Calculated properties

formula	symmetry	theory	result	measured
TaNbNi6	P4/mmm	r2SCAN meta-GGA	mean linear thermal expansion at 300 K in the full quasi-harmonic approximation by r2SCAN 9.4 10⁻⁶/K; share of the positive part of the expansion at 300 K that modes with a negative Grüneisen parameter cancel, by r2SCAN 0.00 %	-
CdO (cadmium oxide)	F-43m	r2SCAN meta-GGA	mean linear thermal expansion at 300 K in the full quasi-harmonic approximation by r2SCAN 0.5 10⁻⁶/K; share of the positive part of the expansion at 300 K that modes with a negative Grüneisen parameter cancel, by r2SCAN 92 %	CdO (NaCl type, Fm-3m): linear thermal expansion coefficient 14 10⁻⁶/K (300 to 770 K, dilatometer)
Sc4SnS8	C2/m	r2SCAN meta-GGA	mean linear thermal expansion at 300 K in the full quasi-harmonic approximation by r2SCAN 9.9 10⁻⁶/K; share of the positive part of the expansion at 300 K that modes with a negative Grüneisen parameter cancel, by r2SCAN 0.00 %	-
ZrTi4C5	R-3m	r2SCAN meta-GGA	mean linear thermal expansion at 300 K in the full quasi-harmonic approximation by r2SCAN 6.6 10⁻⁶/K; share of the positive part of the expansion at 300 K that modes with a negative Grüneisen parameter cancel, by r2SCAN 0.00 %	-
ScAlTeO6	P312	r2SCAN meta-GGA	mean linear thermal expansion at 300 K in the full quasi-harmonic approximation by r2SCAN 5.7 10⁻⁶/K; share of the positive part of the expansion at 300 K that modes with a negative Grüneisen parameter cancel, by r2SCAN 3 %; ratio of the lattice thermal conductivity to the linear expansion at 300 K in r2SCAN 2.60 MW/m	-
chalcopyrite-type LiPN2	-	r2SCAN meta-GGA	mean linear thermal expansion at 300 K in the full quasi-harmonic approximation by r2SCAN 7.3 10⁻⁶/K; share of the positive part of the expansion at 300 K that modes with a negative Grüneisen parameter cancel, by r2SCAN 0.00 %	-
LuCuO2	R-3m	r2SCAN meta-GGA	mean linear thermal expansion at 300 K in the full quasi-harmonic approximation by r2SCAN 2.0 10⁻⁶/K; share of the positive part of the expansion at 300 K that modes with a negative Grüneisen parameter cancel, by r2SCAN 62 %; lowest thermal expansion in any direction at 300 K by r2SCAN -1.2 10⁻⁶/K; highest thermal expansion in any direction at 300 K by r2SCAN 3.6 10⁻⁶/K	-
CoBO3	R-3c	r2SCAN meta-GGA	mean linear thermal expansion at 300 K in the full quasi-harmonic approximation by r2SCAN 5.1 10⁻⁶/K; share of the positive part of the expansion at 300 K that modes with a negative Grüneisen parameter cancel, by r2SCAN 0.00 %; ratio of the lattice thermal conductivity to the linear expansion at 300 K in r2SCAN 13.58 MW/m	-
NaBiSe2	Fd-3m	r2SCAN+rVV10	mean linear thermal expansion at 300 K in the full quasi-harmonic approximation by r2SCAN 23.4 10⁻⁶/K; share of the positive part of the expansion at 300 K that modes with a negative Grüneisen parameter cancel, by r2SCAN 1 %; product of Young's modulus and the square of r2SCAN's mean linear expansion at 300 K with dispersion forces 27.0 J/(m³ K²)	-
Os11IrSi12	P3	r2SCAN meta-GGA	mean linear thermal expansion at 300 K in the full quasi-harmonic approximation by r2SCAN 3.7 10⁻⁶/K; share of the positive part of the expansion at 300 K that modes with a negative Grüneisen parameter cancel, by r2SCAN 2 %	-
Li6BeO4	P63mc	r2SCAN meta-GGA	mean linear thermal expansion at 300 K in the full quasi-harmonic approximation by r2SCAN 18.4 10⁻⁶/K; share of the positive part of the expansion at 300 K that modes with a negative Grüneisen parameter cancel, by r2SCAN 0.00 %; mismatch between 17 × 10⁻⁶/K and the mean linear thermal expansion at 300 K by r2SCAN 0.3 10⁻⁶/K	-
AlSbO4	Cmmm	r2SCAN meta-GGA	mean linear thermal expansion at 300 K in the full quasi-harmonic approximation by r2SCAN 4.6 10⁻⁶/K; share of the positive part of the expansion at 300 K that modes with a negative Grüneisen parameter cancel, by r2SCAN 1 %	-
zircon-type scandium arsenate	I41/amd	r2SCAN meta-GGA	mean linear thermal expansion at 300 K in the full quasi-harmonic approximation by r2SCAN 5.0 10⁻⁶/K; share of the positive part of the expansion at 300 K that modes with a negative Grüneisen parameter cancel, by r2SCAN 10 %; ratio of the lattice thermal conductivity to the linear expansion at 300 K in r2SCAN 2.07 MW/m	-
PtGe2O6	P42/mnm	r2SCAN meta-GGA	mean linear thermal expansion at 300 K in the full quasi-harmonic approximation by r2SCAN 4.5 10⁻⁶/K; share of the positive part of the expansion at 300 K that modes with a negative Grüneisen parameter cancel, by r2SCAN 2 %	-
takedaite (calcium orthoborate)	-	r2SCAN meta-GGA	mean linear thermal expansion at 300 K in the full quasi-harmonic approximation by r2SCAN 17.8 10⁻⁶/K; share of the positive part of the expansion at 300 K that modes with a negative Grüneisen parameter cancel, by r2SCAN 0.00 %; mismatch between 17 × 10⁻⁶/K and the mean linear thermal expansion at 300 K by r2SCAN 1.0 10⁻⁶/K	-
Be6SiO8	P-42m	r2SCAN meta-GGA	mean linear thermal expansion at 300 K in the full quasi-harmonic approximation by r2SCAN 4.7 10⁻⁶/K; share of the positive part of the expansion at 300 K that modes with a negative Grüneisen parameter cancel, by r2SCAN 0.00 %; ratio of the lattice thermal conductivity to the linear expansion at 300 K in r2SCAN 22.26 MW/m	-
LaAlTeO6	P312	r2SCAN meta-GGA	mean linear thermal expansion at 300 K in the full quasi-harmonic approximation by r2SCAN 4.2 10⁻⁶/K; share of the positive part of the expansion at 300 K that modes with a negative Grüneisen parameter cancel, by r2SCAN 9 %; ratio of the lattice thermal conductivity to the linear expansion at 300 K in r2SCAN 2.00 MW/m	-
NbCo	Pm-3m	r2SCAN meta-GGA	mean linear thermal expansion at 300 K in the full quasi-harmonic approximation by r2SCAN 6.3 10⁻⁶/K; share of the positive part of the expansion at 300 K that modes with a negative Grüneisen parameter cancel, by r2SCAN 0.00 %; estimated high-temperature thermal pressure coefficient by r2SCAN 3.74 MPa/K	-
SrCa3Al6O12	R3m	r2SCAN meta-GGA	mean linear thermal expansion at 300 K in the full quasi-harmonic approximation by r2SCAN 4.3 10⁻⁶/K; share of the positive part of the expansion at 300 K that modes with a negative Grüneisen parameter cancel, by r2SCAN 25 %	-
delafossite copper aluminum oxide	R-3m	r2SCAN meta-GGA	mean linear thermal expansion at 300 K in the full quasi-harmonic approximation by r2SCAN 6.6 10⁻⁶/K; share of the positive part of the expansion at 300 K that modes with a negative Grüneisen parameter cancel, by r2SCAN 0.00 %; ratio of the lattice thermal conductivity to the linear expansion at 300 K in r2SCAN 9.53 MW/m	linear thermal expansion coefficient 11.2 10⁻⁶/K (delafossite, along a, 298 to 1273 K)
spinel MgRh2O4	Fd-3m	r2SCAN meta-GGA	mean linear thermal expansion at 300 K in the full quasi-harmonic approximation by r2SCAN 4.6 10⁻⁶/K; share of the positive part of the expansion at 300 K that modes with a negative Grüneisen parameter cancel, by r2SCAN 7 %; ratio of the lattice thermal conductivity to the linear expansion at 300 K in r2SCAN 12.31 MW/m	-
YAgO2	R-3m	r2SCAN meta-GGA	mean linear thermal expansion at 300 K in the full quasi-harmonic approximation by r2SCAN 3.6 10⁻⁶/K; share of the positive part of the expansion at 300 K that modes with a negative Grüneisen parameter cancel, by r2SCAN 39 %	-
Mg7Be5Si6O24	P1	r2SCAN meta-GGA	mean linear thermal expansion at 300 K in the full quasi-harmonic approximation by r2SCAN 2.1 10⁻⁶/K; share of the positive part of the expansion at 300 K that modes with a negative Grüneisen parameter cancel, by r2SCAN 38 %; thermoelastic relaxation strength at 300 K by r2SCAN 0.69 parts per thousand	-
LiMn2Te3	Imm2	r2SCAN meta-GGA	mean linear thermal expansion at 300 K in the full quasi-harmonic approximation by r2SCAN 7.3 10⁻⁶/K; share of the positive part of the expansion at 300 K that modes with a negative Grüneisen parameter cancel, by r2SCAN 54 %	-
Nd2Zn6SnGe2	Amm2	r2SCAN meta-GGA	mean linear thermal expansion at 300 K in the full quasi-harmonic approximation by r2SCAN 21.5 10⁻⁶/K; share of the positive part of the expansion at 300 K that modes with a negative Grüneisen parameter cancel, by r2SCAN 0.00 %; product of Young's modulus and the square of r2SCAN's mean linear expansion at 300 K 43.5 J/(m³ K²)	-
YAl(BO3)2	R-3	r2SCAN meta-GGA	mean linear thermal expansion at 300 K in the full quasi-harmonic approximation by r2SCAN 4.6 10⁻⁶/K; share of the positive part of the expansion at 300 K that modes with a negative Grüneisen parameter cancel, by r2SCAN 6 %; ratio of the lattice thermal conductivity to the linear expansion at 300 K in r2SCAN 2.58 MW/m	-
Ba3GaN3	P63/m	r2SCAN meta-GGA	mean linear thermal expansion at 300 K in the full quasi-harmonic approximation by r2SCAN 13.5 10⁻⁶/K; share of the positive part of the expansion at 300 K that modes with a negative Grüneisen parameter cancel, by r2SCAN 2 %; lowest thermal expansion in any direction at 300 K by r2SCAN 10.5 10⁻⁶/K; highest thermal expansion in any direction at 300 K by r2SCAN 16.0 10⁻⁶/K	-
MgAl2S4 (magnesium thioaluminate)	Cmcm	r2SCAN meta-GGA	mean linear thermal expansion at 300 K in the full quasi-harmonic approximation by r2SCAN 7.4 10⁻⁶/K; share of the positive part of the expansion at 300 K that modes with a negative Grüneisen parameter cancel, by r2SCAN 10 %	-
orthorhombic Ni3Sb	-	r2SCAN meta-GGA	mean linear thermal expansion at 300 K in the full quasi-harmonic approximation by r2SCAN 16.2 10⁻⁶/K; share of the positive part of the expansion at 300 K that modes with a negative Grüneisen parameter cancel, by r2SCAN 0.00 %	-
YB4 (yttrium tetraboride)	P4/mbm	r2SCAN meta-GGA	mean linear thermal expansion at 300 K in the full quasi-harmonic approximation by r2SCAN 5.6 10⁻⁶/K; share of the positive part of the expansion at 300 K that modes with a negative Grüneisen parameter cancel, by r2SCAN 0.00 %; thermal pressure coefficient from 300 to 1000 K by r2SCAN 4.02 MPa/K	linear thermal expansion coefficient 7.68 10⁻⁶/K (ceramic, 293 to 1273 K, quasi-isotropic mean, pressed and sintered)
TiO	P-62m	r2SCAN meta-GGA	mean linear thermal expansion at 300 K in the full quasi-harmonic approximation by r2SCAN 6.9 10⁻⁶/K; share of the positive part of the expansion at 300 K that modes with a negative Grüneisen parameter cancel, by r2SCAN 0.00 %	TiO (cubic, Fm-3m): linear thermal expansion coefficient 7.6 10⁻⁶/K (293 to 333 K, quenched from 1000 C, vacancy-containing, X-ray powder diffraction)
WOs3	P63/mmc	r2SCAN meta-GGA	mean linear thermal expansion at 300 K in the full quasi-harmonic approximation by r2SCAN 5.4 10⁻⁶/K; share of the positive part of the expansion at 300 K that modes with a negative Grüneisen parameter cancel, by r2SCAN 0.00 %; thermal stress on silicon for each kelvin (from the expansion by r2SCAN) 2.06 MPa/K	-